Calculated properties

(80-1) Cu4Mg4NiO9 surface [C2/m]
functional: r²SCAN
surface energy σ: 0.66 J m-2